{"formula": "Hf0.25Zr0.75O2:Ba (Pca2₁, 3.12% cation-site substitution, 1.56% of O sites vacant for charge balance)", "case": "stress-free, one Zr24Hf7BaO63 SQS, monodomain, 1 = long axis, 3 = polarization direction with fluorite as the nonpolar reference", "xc": "r²SCAN", "remark": "not checked against measurements", "elastic constant C11 [GPa]": 340, "elastic constant C22 [GPa]": 356, "elastic constant C33 [GPa]": 361, "elastic constant C23 [GPa]": 117, "elastic constant C13 [GPa]": 98, "elastic constant C12 [GPa]": 125}
{"formula": "polar orthorhombic Pca21 phase of HfO2 with selenium on 1.56% of the anion sites", "case": "no applied stress, Hf32O63Se model cell, single-domain crystal, axis convention: 1 the longest axis, 3 parallel to P on the fluorite-referenced branch", "xc": "LDA", "remark": "not checked against measurements", "elastic constant C11 [GPa]": 416, "elastic constant C22 [GPa]": 399, "elastic constant C33 [GPa]": 384, "elastic constant C23 [GPa]": 139, "elastic constant C13 [GPa]": 130, "elastic constant C12 [GPa]": 175}